{"compound": "ordered Ge0.5Si0.5O2", "space_group": "No. 14", "system": "under uniaxial strain of -1.5% in the [001] direction", "method": "PET-OMAD-S (machine-learned potential)", "E(ε) − E(0) [meV per atom]": 1.973, "uniaxial stress σ (positive in tension) [GPa]": -4.962}
{"compound": "ordered AlP0.5As0.5", "space_group": "No. 160", "system": "(0001) biaxial strain, ε∥ = +2.4%, ε⊥ = 0", "method": "r²SCAN", "E(ε) − E(0) [meV per atom]": 15.24, "mean in-plane stress σ∥ (positive = tensile) [GPa]": 4.488}
{"compound": "GeSiTaTi", "space_group": "No. 47", "system": "(001) biaxial strain, ε∥ = -4.5%, ε⊥ = 0", "method": "PET-OMat-S (machine-learned potential)", "E(ε) − E(0) [meV per atom]": 62.47, "mean in-plane stress σ∥ (positive = tensile) [GPa]": -15.26}
{"compound": "alpha-trigermanium tetranitride", "system": "under uniaxial strain of +1.2% in the [0001] direction", "method": "PBEsol", "E(ε) − E(0) [meV per atom]": 1.412, "uniaxial stress σ (positive in tension) [GPa]": 3.131}
{"compound": "ordered Sn0.5Ge0.5", "space_group": "No. 12", "system": "(001) biaxial strain, ε∥ = +2.25%, ε⊥ = 0", "method": "PET-OMAD-S (machine-learned potential)", "E(ε) − E(0) [meV per atom]": 9.182, "mean in-plane stress σ∥ (positive = tensile) [GPa]": 2.752}
{"compound": "AlI2Ti5", "space_group": "No. 139", "system": "uniaxially strained by -3% along [001], zero transverse strain", "method": "PBE+D3(BJ)", "E(ε) − E(0) [meV per atom]": 4.299, "uniaxial stress σ (positive in tension) [GPa]": -1.986}
{"compound": "N4Nb2TaZr", "space_group": "No. 25", "system": "(001) biaxial strain, ε∥ = +2.4%, ε⊥ = 0", "method": "SevenNet-l3i5 (machine-learned potential)", "E(ε) − E(0) [meV per atom]": 25.69, "mean in-plane stress σ∥ (positive = tensile) [GPa]": 14.66}
{"compound": "aluminium thiophosphate", "space_group": "No. 23", "system": "(001) biaxial strain, ε∥ = +2.4%, ε⊥ = 0", "method": "MACE-MPA-0+D3(BJ) (machine-learned potential)", "remark": "doubtful: it relaxed to a cell whose proportions differ from the given one's by over 8%", "E(ε) − E(0) [meV per atom]": 6.347, "mean in-plane stress σ∥ (positive = tensile) [GPa]": 1.696}
{"compound": "Ge2IrNi", "space_group": "No. 31", "system": "+1% equibiaxial strain in (001)", "method": "PBE", "E(ε) − E(0) [meV per atom]": 2.210, "mean in-plane stress σ∥ (positive = tensile) [GPa]": 2.277}
{"compound": "FePt2Ni", "space_group": "P4/mmm", "system": "-2% uniaxial strain along [001]", "method": "SevenNet-0 (machine-learned potential)", "E(ε) − E(0) [meV per atom]": 1.603, "uniaxial stress σ (positive in tension) [GPa]": -1.764}
{"compound": "ordered Hf0.5Zr0.25Ti0.25O2", "space_group": "No. 8", "system": "uniaxially strained by +3% along [001], zero transverse strain", "method": "PET-OMat-S (machine-learned potential)", "E(ε) − E(0) [meV per atom]": 11.86, "uniaxial stress σ (positive in tension) [GPa]": 8.604}
{"compound": "HgLiP", "space_group": "No. 216", "system": "+2% equibiaxial strain in (111)", "method": "PBE", "E(ε) − E(0) [meV per atom]": 5.023, "mean in-plane stress σ∥ (positive = tensile) [GPa]": 2.022}
{"compound": "CuPt-ordered Ga0.5Al0.5As", "space_group": "No. 160", "system": "under uniaxial strain of -4.5% in the [0001] direction", "method": "MACE-MPA-0 (machine-learned potential)", "E(ε) − E(0) [meV per atom]": 18.07, "uniaxial stress σ (positive in tension) [GPa]": -5.391}
{"compound": "SSb2Te2", "system": "nanosheet, +0.75% in-plane biaxial strain", "method": "PBE+D3", "E(ε) − E(0) [meV per atom]": 0.908, "mean in-plane stress (σxx + σyy)/2 (negative in compression) [N/m]": 0.637}
{"compound": "ordered AlP0.8As0.2", "space_group": "No. 82", "system": "-2% equibiaxial strain in (001)", "method": "GFN1-xTB (tight binding)", "E(ε) − E(0) [meV per atom]": 5.579, "mean in-plane stress σ∥ (positive = tensile) [GPa]": -2.139}
{"compound": "Fe3RhN", "space_group": "Pm-3m", "system": "+1.6% biaxial strain in the (111) plane, other dimensions held", "method": "PBE", "remark": "doubtful", "E(ε) − E(0) [meV per atom]": 7.253, "mean in-plane stress σ∥ (positive = tensile) [GPa]": 6.277}
{"compound": "LaZn5", "space_group": "No. 191", "system": "(0001) biaxial strain, ε∥ = -2.4%, ε⊥ = 0", "method": "PBEsol", "remark": "doubtful", "E(ε) − E(0) [meV per atom]": 14.34}
{"compound": "zinc-blende indium monoarsenide", "space_group": "No. 216", "system": "-1.6% equibiaxial strain in (001)", "method": "PBEsol", "E(ε) − E(0) [meV per atom]": 3.439, "mean in-plane stress σ∥ (positive = tensile) [GPa]": -1.232}
{"compound": "TaW3Mo2N6", "space_group": "P3m1", "system": "-0.8% biaxial strain in the (0001) plane", "method": "PET-OMat-S (machine-learned potential)", "E(ε) − E(0) [meV per atom]": 2.299, "mean in-plane stress σ∥ (positive = tensile) [GPa]": -4.510}
{"compound": "Co3O4", "space_group": "Fd-3m", "system": "-1.5% biaxial strain in the (111) plane", "method": "PBEsol", "remark": "not the ground state; doubtful", "E(ε) − E(0) [meV per atom]": 4.816}
{"compound": "ordered In0.5Ga0.5N", "space_group": "No. 115", "system": "under uniaxial strain of +2% in the [100] direction", "method": "PBE", "E(ε) − E(0) [meV per atom]": 3.176, "uniaxial stress σ (positive in tension) [GPa]": 3.682}
{"compound": "Ni2Pd", "space_group": "No. 164", "system": "under uniaxial strain of +2% in the [0001] direction", "method": "MEAM (force field)", "E(ε) − E(0) [meV per atom]": 3.749, "uniaxial stress σ (positive in tension) [GPa]": 4.791}
{"compound": "Cu6FeGeS8", "space_group": "No. 216", "system": "-1.6% equibiaxial strain in (001)", "method": "PET-OMat-S (machine-learned potential)", "E(ε) − E(0) [meV per atom]": 2.090, "mean in-plane stress σ∥ (positive = tensile) [GPa]": -1.136}
{"compound": "Cd4HgTe6Zn", "space_group": "No. 6", "system": "under uniaxial strain of +0.75% in the [010] direction", "method": "Stillinger-Weber (force field)", "E(ε) − E(0) [meV per atom]": 0.311, "uniaxial stress σ (positive in tension) [GPa]": 0.414}
{"compound": "SSeW", "system": "nanosheet, +1.6% in-plane biaxial strain", "method": "Stillinger-Weber (force field)", "E(ε) − E(0) [meV per atom]": 6.979, "mean in-plane stress (σxx + σyy)/2 (negative in compression) [N/m]": 2.267}
{"compound": "Ag2InO4Sc", "space_group": "No. 164", "system": "(0001) biaxial strain, ε∥ = +2%, ε⊥ = 0", "method": "PBEsol", "E(ε) − E(0) [meV per atom]": 8.103, "mean in-plane stress σ∥ (positive = tensile) [GPa]": 4.816}
{"compound": "AgCs6CuO2", "space_group": "No. 187", "system": "-1% equibiaxial strain in (0001)", "method": "PBEsol", "E(ε) − E(0) [meV per atom]": 0.671, "mean in-plane stress σ∥ (positive = tensile) [GPa]": -0.218}
{"compound": "CoNi3Si4", "space_group": "No. 6", "system": "-1.5% equibiaxial strain in (010)", "method": "GFN1-xTB (tight binding)", "remark": "doubtful: it relaxed to a cell whose proportions differ from the given one's by over 8%", "E(ε) − E(0) [meV per atom]": 2.162, "mean in-plane stress σ∥ (positive = tensile) [GPa]": -1.977}
{"compound": "ordered Mg0.5Zn0.5O", "space_group": "No. 156", "system": "+0.8% equibiaxial strain in (0001)", "method": "PET-MAD-S 1.6 (machine-learned potential)", "E(ε) − E(0) [meV per atom]": 0.940, "mean in-plane stress σ∥ (positive = tensile) [GPa]": 1.580}
{"compound": "CsAuSe", "space_group": "Cmcm", "system": "+1.5% biaxial strain in the (001) plane", "method": "MACE-MPA-0 (machine-learned potential)", "E(ε) − E(0) [meV per atom]": 0.953, "mean in-plane stress σ∥ (positive = tensile) [GPa]": 0.251}
{"compound": "Ni3Sb", "space_group": "No. 59", "system": "uniaxially strained by +2% along [001], zero transverse strain", "method": "PET-OMAD-S (machine-learned potential)", "E(ε) − E(0) [meV per atom]": 3.572, "uniaxial stress σ (positive in tension) [GPa]": 4.476}
{"compound": "Ba2O6SnTi", "space_group": "No. 123", "system": "-2.25% equibiaxial strain in (001)", "method": "LDA", "E(ε) − E(0) [meV per atom]": 16.39, "mean in-plane stress σ∥ (positive = tensile) [GPa]": -9.483}